According to WC, Ta₃HfV₂C₆ in P4mm has a density of states within about 0.4 eV of the Fermi level of 0.463 states/eV per atom. At the DFT-PBEsol level, La4CdNiO4 in Cmmm shows a density of states within about 0.4 eV of the Fermi level of 0.556 states/eV per atom, a shear modulus (Hill average) of 16.16 GPa, a Young's modulus (Hill average) of 44.48 GPa, a highest zone-centre vibration of the computed cell of 506.9 cm⁻¹, a Poisson's ratio (Hill average) of 0.376 and a longitudinal speed of sound in a polycrystal of 3.604 km/s. At the LAK level, Sr₂PdPtSn₆ in Amm2 shows a density of states within about 0.4 eV of the Fermi level of 0.320 states/eV per atom. At the r2SCAN+D3(BJ) level, ordered Ca₃Mg₀.₅Cd₁.₅In in I4mm shows a density of states within about 0.4 eV of the Fermi level of 0.552 states/eV per atom. According to r2SCAN+D3(BJ)-ATM+SOC, MgLa2GaN in P4/mmm has a density of states within about 0.4 eV of the Fermi level of 0.406 states/eV per atom. According to DFT-PBEsol, EuLaZnIn in Imm2 has a density of states within about 0.4 eV of the Fermi level of 1.922 states/eV per atom, a spin polarisation near the Fermi level of 63.60 %, a highest zone-centre vibration of the computed cell of 124.3 cm⁻¹ and a largest spin moment on one atom of 6.871 μB. According to N12, Hf2O in Pnnm has a density of states within about 0.4 eV of the Fermi level of 0.375 states/eV per atom. According to AM05, Cr3Si-type Nb₃Si has a density of states within about 0.4 eV of the Fermi level of 1.074 states/eV per atom. At the DFT (LDA) level, Sn2PbGeSe8 in P2/m shows a density of states within about 0.4 eV of the Fermi level of 0.555 states/eV per atom and a highest zone-centre vibration of the computed cell of 216.7 cm⁻¹. According to DFT-r2SCAN, Ir2CuZn in P4mm has a density of states within about 0.4 eV of the Fermi level of 0.691 states/eV per atom. According to N12, LaLuScAu₃ in I4/mmm has a density of states within about 0.4 eV of the Fermi level of 0.894 states/eV per atom. According to DFT-PBEsol, NbMo₃S₂Se₆ in P3m1 has a density of states within about 0.4 eV of the Fermi level of 0.222 states/eV per atom.